AsClInSc in R3m (at 8 GPa) was studied in rev-vdW-DF2, where its change in volume equals -20.11 %.
Within r2SCAN, Pb2SeTe2Zn in P3m1 (at 1.5 GPa) is found to have a change in volume of -6.475 %.
nickel germanide (Ni2Ge) in P63/mmc (at 15 GPa) was studied in r2SCAN, where its change in volume equals -6.317 %.
CMoNNb in R3m (at 6 GPa) was studied in PBE, where its change in volume equals -2.046 %.
Within PBE+D3(BJ), aluminum tantalum selenide (AlTaSe4) in P-6m2 (at 1.5 GPa) is found to have a change in volume of -2.915 %.
Within rev-vdW-DF2, GaGe2SbTe5 in P3m1 (at 4 GPa) is found to have a change in volume of -7.500 %.
InAl3P2As2 in R3m (at 2 GPa) was studied in PBEsol, where its change in volume equals -2.526 %.
wurtzite CdSe in P63mc (at 6 GPa) was studied in LDA, where its change in volume equals -8.135 %.
intermetallic MnCuZnAl in P4mm (at 4 GPa) was studied in PBE, where its change in volume equals -3.140 %.
AsAuClTl in P3m1 (at 4 GPa) was studied in rev-vdW-DF2, where its change in volume equals -13.89 %.
Within r2SCAN, hafnium niobium nitride (Hf3Nb2N5) in R-3m (at 3 GPa) is found to have a change in volume of -0.977 %.
GaInNAs in R3m (at 4 GPa) was studied in rVV10, where its change in volume equals -6.393 %.